At the r2SCAN level, SnNiRe in F$\bar{4}$3m shows a density of states within about 0.4 eV of the Fermi level of 0.494 states/eV per atom, a spin polarisation near the Fermi level of 3.49 % and a largest spin moment on one atom of 2.293 μB.
At the r2SCAN level, orthorhombic Re$_2$U (under biaxial strain of +2% in the (001) plane) shows a density of states within about 0.4 eV of the Fermi level of 1.526 states/eV per atom, an energy relative to the unstrained cell of 13.04 meV/atom and a mean in-plane stress, positive in tension of 5.589 GPa.
According to HSE03+SOC, Ru2In3Pb in Fmmm has a density of states within about 0.4 eV of the Fermi level of 0.457 states/eV per atom.
At the r2SCAN level, CuCo$_3$Zr$_8$ in C222 (under biaxial strain of +0.5% in the (010) plane) shows a density of states within about 0.4 eV of the Fermi level of 1.137 states/eV per atom, an energy relative to the unstrained cell of 0.219 meV/atom and a mean in-plane stress, positive in tension of 0.451 GPa.
According to PBEsol, Mo2RuNiSi2 in Ima2 has a density of states within about 0.4 eV of the Fermi level of 0.896 states/eV per atom and an energy relative to the R3m order of -8.971 meV/atom.
At the HSE06 level, Al$_4$NP$_2$Sb in Amm2 (Pm ordered phase, 62% dissimilar pairs) shows a density of states within about 0.4 eV of the Fermi level of 0.094 states/eV per atom.
According to HSE06, URuB4 in Cmmm (+2% uniaxial strain along [001]) has a density of states within about 0.4 eV of the Fermi level of 0.328 states/eV per atom.
At the LDA (VWN) level, Zr$_2$HfCu$_2$S$_8$ in C2/m shows a density of states within about 0.4 eV of the Fermi level of 0.402 states/eV per atom.
At the r2SCAN level, CdAlAg$_{10}$ in C2/m (under biaxial strain of -0.75% in the (010) plane) shows a density of states within about 0.4 eV of the Fermi level of 0.264 states/eV per atom, an energy relative to the unstrained cell of 0.870 meV/atom and a mean in-plane stress, positive in tension of -1.096 GPa.
At the HSE06 level, Ca5Pt2Sn in I4/mcm (on the lattice of Sr5Pt2Sn) shows a density of states within about 0.4 eV of the Fermi level of 0.427 states/eV per atom.
At the HISS+SOC level, Sn$_9$CuAg$_2$ in C2/m shows a density of states within about 0.4 eV of the Fermi level of 0.367 states/eV per atom.
According to r2SCAN+rVV10, Pb$_4$Rh$_2$Mn in P4/mmm (remark: not the ground state) has a density of states within about 0.4 eV of the Fermi level of 0.587 states/eV per atom and a largest spin moment on one atom of 4.251 μB.